WOI3 [Pnnm] / RPBE//rev-vdW-DF2 (remark: not checked against measurements; open d shells are described poorly without a U) / formation free energy at 200 °C, harmonic approximation, from elemental solid W plus O₂ and I2 gases at 1 and 1 bar respectively: -0.276 eV atom⁻¹ / formation free energy at 300 °C, harmonic approximation, from elemental solid W plus O₂ and I2 gases at 1 and 1 bar respectively: -0.212 eV atom⁻¹ / formation free energy at 400 °C, harmonic approximation, from elemental solid W plus O₂ and I2 gases at 1 and 1 bar respectively: -0.148 eV atom⁻¹
antipolar orthorhombic (Pbca) HfO2 with Gd on 3.12% of the cation sites and Ta on 3.12% of the cation sites, stress-free, one quasi-random Hf30GdTaO64 cell / r2SCAN+rVV10 / V per cation: 33.02 Å3